First-principles data

At the DFT (r2SCAN) level, La₂BaH₈ [Immm] shows a formation energy of -0.66 eV per atom. At the DFT (r2SCAN) level, Ca2AlTaO6 [P4mm] shows a formation energy of -3.26 eV per atom. At the DFT (r2SCAN) level, CuZr₄P [P4/mcc] shows a formation energy of -0.62 eV per atom. According to r2SCAN+rVV10, NbSnTe₂ [P6̄m2] has a formation energy of -0.34 eV per atom. At the DFT (r2SCAN) level, Ba4Cu11Te8S2 [Pm] shows a formation energy of -0.79 eV per atom. According to DFT (r2SCAN), Re₂PdBa₄O₁₂ [C2/m] has a formation energy of -2.36 eV per atom. According to DFT (r2SCAN), Ga₂ZnAu₂La [P3̄m1] has a formation energy of -0.57 eV per atom. According to r2SCAN+rVV10, La4InCl5 [C2/m] has a formation energy of -1.97 eV per atom. According to r2SCAN+rVV10, BiInMg [Pnma] has a formation energy of -0.12 eV per atom. According to r2SCAN+rVV10, RhPt₂Te₆ [P3̄1m] has a formation energy of -0.46 eV per atom. According to DFT (r2SCAN), silver chromium diselenide [R3̄m] has a formation energy of -0.55 eV per atom. According to DFT (r2SCAN), AuAgBa₄O [Cmcm] has a formation energy of -1.05 eV per atom. At the DFT (r2SCAN) level, NbTa₂Ge [Cmcm] shows a formation energy of -0.30 eV per atom. According to DFT (r2SCAN), Zn₂RuMn [I4/mmm] has a formation energy of -0.18 eV per atom. At the DFT (r2SCAN) level, CoVZr [Amm2] shows a formation energy of -0.15 eV per atom. At the DFT (r2SCAN) level, ZnCo₂CaGe₂ [P3̄m1] shows a formation energy of -0.30 eV per atom.